Simulation summary

clean Si(001) 2×1, reaction C (second layer) + Si (top layer) → C (top layer) + Si (second layer) (direct exchange between the top two layers; the two bonded atoms swap places directly, with no adatom or vacancy to help), surface supercell of 2.36 nm²
functional: transition-state theory on rev-vdW-DF2//r²SCAN+rVV10
remark: not checked against measurements; a bare dimer is flat rather than buckled in some state; a structure isn't fully relaxed; its electronic state is in doubt
log10 k_int (k_int in s⁻¹, from an intermediate) at 400 °C: 0.3
log10 k_int (k_int in s⁻¹, from an intermediate) at 600 °C: 3.3
log10 k_int (k_int in s⁻¹, from an intermediate) at 800 °C: 5.2
log10 k_int (k_int in s⁻¹, from an intermediate) at 1000 °C: 6.5

otherwise H-covered Si(110), reaction SiH3CH3(g) → SiH3* + CH3* (dissociative adsorption) at two bonded surface atoms (bare Si and bare Si), 1.25 nm² cell
functional: transition-state theory on HSE06-D3(BJ)//r²SCAN+rVV10 with a CCSD(T) cluster correction
remark: r2SCAN+rVV10 missed its lab check on barriers
base-10 logarithm of the rate constant (s⁻¹) at 800 °C, with the adsorbed state as the initial state: 5.7
base-10 logarithm of the rate constant (s⁻¹) at 1000 °C, with the adsorbed state as the initial state: 6.7

Mo(110) with 8.0 O per nm² on its terrace, etch step *MoO2 + *O → MoO3(g) (the Mo is an adatom, and takes O from the terrace), 1.12 nm² cell
functional: transition-state theory on rev-vdW-DF2//r²SCAN+rVV10
remark: not checked against measurements; a higher saddle may lie on the way; the products lie above the transition state; the saddle may be that of another motion
log10 k for crossing the barrier at 25 °C (k in s⁻¹): 2.6
log10 k for crossing the barrier at 250 °C (k in s⁻¹): 6.9
log10 k for crossing the barrier at 600 °C (k in s⁻¹): 9.3

β-Si3N4(0001) with 6.0 NH2 and 6.0 NH per nm², reaction N-H* + SiMe3Cl → N-SiMe3* + HCl (first ligand exchange), 1.50 nm² cell
functional: transition-state theory on rev-vdW-DF2//r²SCAN+rVV10
remark: r2SCAN+rVV10 missed its lab check on barriers
base-10 logarithm of the rate constant (s⁻¹) at 300 °C, with the adsorbed state as the initial state: 2.6
base-10 logarithm of the rate constant (s⁻¹) at 400 °C, with the adsorbed state as the initial state: 3.8

α-cristobalite SiO2(101) with 4.9 NH2 per nm², etch step (*O)3Si(NH2) + HF(g) + NH3(g) → (*O)2SiF(NH2) + *OH + NH3(g) (HF breaking the Si-O back bond, with NH3 as the proton's relay), in-plane cell area of 1.63 nm²
functional: transition-state theory on RPBE//r²SCAN+rVV10
remark: r2SCAN+rVV10 missed its lab check on barriers; the products lie above the transition state; the surface is metastable, as it has a lower form
log10 of the forward rate constant (s⁻¹) at 25 °C, starting from the adsorbed reactant: -11.7
log10 of the forward rate constant (s⁻¹) at 250 °C, starting from the adsorbed reactant: -1.7
log10 of the forward rate constant (s⁻¹) at 600 °C, starting from the adsorbed reactant: 3.6

H-terminated InN(0001), reaction Mg(C5H5)2(g) + H* → MgC5H5* + C5H6(g) (exchange with a surface group; the molecule's C atom bonds to the surface group's H atom, and the rest of the molecule stays on the surface) at a surface In atom, 0.75 ML H coverage, 1.30 nm² surface cell
functional: transition-state theory on HSE06-D3(BJ)//r²SCAN+rVV10
remark: not checked against measurements
log10 k_int (k_int in s⁻¹, from an intermediate) at 400 °C: 3.4
log10 k_int (k_int in s⁻¹, from an intermediate) at 550 °C: 5.3
log10 k_int (k_int in s⁻¹, from an intermediate) at 700 °C: 6.5

H-passivated Ge(001)-(2×1), reaction H* + H* → H2(g) (recombinative desorption) at neighbouring atoms of two dimers in one row (Ge-H and Ge-H), surface supercell of 2.56 nm²
functional: transition-state theory on HSE06-D3(BJ)//r²SCAN+rVV10
remark: r2SCAN+rVV10 missed its lab check on barriers
log10 k (k in s⁻¹) at 300 °C: -1.5
log10 k (k in s⁻¹) at 400 °C: 0.7
log10 k (k in s⁻¹) at 500 °C: 2.3

clean GaN(10-10), reaction AlCl3(g) → AlCl2* + Cl* (dissociative adsorption; AlCl2 goes to the Ga atom and Cl to the N atom) at two bonded surface atoms (bare Ga and bare N), 1.32 nm² cell
functional: transition-state theory on r²SCAN+rVV10
remark: this method missed its lab check on barriers
base-10 logarithm of the rate constant (s⁻¹) at 700 °C, with the adsorbed state as the initial state: -8.0
base-10 logarithm of the rate constant (s⁻¹) at 900 °C, with the adsorbed state as the initial state: -4.3
base-10 logarithm of the rate constant (s⁻¹) at 1100 °C, with the adsorbed state as the initial state: -1.8

otherwise H-covered Si(001) with a (2×1) reconstruction, reaction SiH2Cl* + H* → SiH2* + HCl(g) (elimination from an adsorbed fragment; the group's Cl leaves with the other site's H, and its Si atom bonds to that site) at neighbouring atoms of two dimers in one row (Ge-SiH2Cl and Ge-H), surface supercell of 2.36 nm²
functional: transition-state theory on rev-vdW-DF2//r²SCAN+rVV10
remark: not checked against measurements
base-10 logarithm of the rate constant (s⁻¹) at 400 °C, with the start of the path as the reference state: -4.5
base-10 logarithm of the rate constant (s⁻¹) at 600 °C, with the start of the path as the reference state: -0.4
base-10 logarithm of the rate constant (s⁻¹) at 800 °C, with the start of the path as the reference state: 2.1
base-10 logarithm of the rate constant (s⁻¹) at 1000 °C, with the start of the path as the reference state: 3.9

hydroxylated (0001) surface of α-Al2O3 with a bridging OH density of 15.3 nm⁻², reaction O-H* + O-SiH2(NHtBu)* → (O)2SiH2* + tBuNH2 (later ligand exchange; following O-H* + SiH2(NHtBu)2 → O-SiH2(NHtBu)* + tBuNH2; the grafted Si is bonded to one O of the surface), surface supercell of 1.37 nm²
functional: transition-state theory on RPBE//r²SCAN+rVV10
remark: r2SCAN+rVV10 missed its lab check on barriers; a higher saddle may lie on the way
log10 k (k in s⁻¹) at 100 °C: -0.2
log10 k (k in s⁻¹) at 200 °C: 2.4
log10 k (k in s⁻¹) at 300 °C: 4.1
log10 k (k in s⁻¹) at 400 °C: 5.3

otherwise H-covered Si(001)-2×1, reaction Si2H6(g) → SiH3* + SiH3* (dissociative adsorption; SiH3 goes to the Si atom and SiH3 to the Sn atom) at the two atoms of one dimer (bare Si and bare Sn), 2.36 nm² cell
functional: transition-state theory on HSE06-D3(BJ)//r²SCAN+rVV10 with a ωB97M-V cluster correction
remark: r2SCAN+rVV10 missed its lab check on barriers; one fragment hasn't reached its own site
base-10 logarithm of the rate constant (s⁻¹) at 800 °C, with the adsorbed state as the initial state: 10.0
base-10 logarithm of the rate constant (s⁻¹) at 1000 °C, with the adsorbed state as the initial state: 10.3

Cl-covered W(110) (0.9 Cl atoms per nm² on the terrace), etch step *WOCl + *Cl → WOCl2(g) (the W is an adatom, and takes Cl from the terrace), cell area 1.13 nm²
functional: transition-state theory on RPBE//r²SCAN+rVV10
remark: not checked against measurements; a higher saddle may lie on the way; a lower path may exist; the products lie above the transition state
log10 k for crossing the barrier at 25 °C (k in s⁻¹): -6.5
log10 k for crossing the barrier at 250 °C (k in s⁻¹): 1.9
log10 k for crossing the barrier at 600 °C (k in s⁻¹): 6.4

amorphous AlF3, ligand transfer F* + AlCl(CH3)2 → Cl* + AlF(CH3)2, which hands Cl to a top Al atom (originally bonded to 5 F), cell area 1.39 nm²
functional: transition-state theory on rev-vdW-DF2//r²SCAN+rVV10
remark: r2SCAN+rVV10 missed its lab check on barriers; a higher saddle may lie on the way; a lower path may exist; one site of one small amorphous model; the barrier may be largely the molecule's release from another site; the products lie above the transition state
base-10 logarithm of the forward rate constant in s⁻¹ at 150 °C, with the adsorbed state as the initial state: 1.9
base-10 logarithm of the forward rate constant in s⁻¹ at 250 °C, with the adsorbed state as the initial state: 4.0
base-10 logarithm of the forward rate constant in s⁻¹ at 350 °C, with the adsorbed state as the initial state: 5.4

otherwise H-terminated Al0.25Ga0.75N(0001), reaction Mg(C5H5)2(g) + NH2* → NH(MgC5H5)* + C5H6(g) (exchange with a surface group; the two bonds swap partners) at a surface Ga atom, three-quarters of the surface atoms H-terminated, an adjacent Ga among them, A = 1.04 nm² per cell
functional: transition-state theory on ωB97M-V//r²SCAN+rVV10
remark: not checked against measurements; a higher saddle may lie on the way; one random arrangement of the alloy; the saddle covers only a later part of the step; the surface rearranged as it relaxed
base-10 logarithm of the rate constant (s⁻¹) at 700 °C, with the start of the path as the reference state: 2.9
base-10 logarithm of the rate constant (s⁻¹) at 900 °C, with the start of the path as the reference state: 4.8
base-10 logarithm of the rate constant (s⁻¹) at 1100 °C, with the start of the path as the reference state: 6.1

otherwise clean Ge(001)-2x1, the first atom's dimer partner being one Sn atom, reaction Cl* + H* → HCl(g) (recombinative desorption) at neighbouring atoms of two dimers in one row (Ge-Cl and Ge-H), surface supercell of 2.56 nm²
functional: transition-state theory on rev-vdW-DF2//r²SCAN+rVV10
remark: r2SCAN+rVV10 missed its lab check on barriers; the products lie above the transition state
log10 k (k in s⁻¹) at 300 °C: 2.9
log10 k (k in s⁻¹) at 400 °C: 4.4
log10 k (k in s⁻¹) at 500 °C: 5.5

amorphous InGaZnO4 with an areal OH density of 6.9 groups/nm², reaction O-AlMe(OiPr)* + H2O → O-Al(OH)(OiPr)* + CH4 (co-reactant's ligand exchange; following O-H* + AlMe2(OiPr) → O-AlMe(OiPr)* + CH4; the grafted Al is bonded to two O of the surface), surface supercell of 1.16 nm²
functional: transition-state theory on r²SCAN+rVV10
remark: this method missed its lab check on barriers; one patch of a glass that a learned potential made
base-10 logarithm of the rate constant (s⁻¹) at 400 °C, with the adsorbed state as the initial state: 3.5

adsorbate-free Ru(0001), reaction BH3 → BH2* + H* (dissociative adsorption), surface supercell of 1.01 nm²
functional: transition-state theory on r²SCAN+rVV10
remark: this method missed its lab check on barriers
base-10 logarithm of the rate constant (s⁻¹) at 100 °C, with the adsorbed state as the initial state: 10.3
base-10 logarithm of the rate constant (s⁻¹) at 200 °C, with the adsorbed state as the initial state: 11.0
base-10 logarithm of the rate constant (s⁻¹) at 300 °C, with the adsorbed state as the initial state: 11.5
base-10 logarithm of the rate constant (s⁻¹) at 400 °C, with the adsorbed state as the initial state: 11.8

unmodified (10-10) surface of B4-type (wurtzite) ZnO, ligand transfer O* + COF2 → O-COF* + F*, which hands F to a top Zn atom (originally bonded to 3 O), cell area 1.34 nm²
functional: transition-state theory on RPBE//r²SCAN+rVV10
remark: not checked against measurements
base-10 logarithm of the forward rate constant in s⁻¹ at 150 °C, with the adsorbed state as the initial state: 10.2
base-10 logarithm of the forward rate constant in s⁻¹ at 250 °C, with the adsorbed state as the initial state: 10.6
base-10 logarithm of the forward rate constant in s⁻¹ at 350 °C, with the adsorbed state as the initial state: 10.9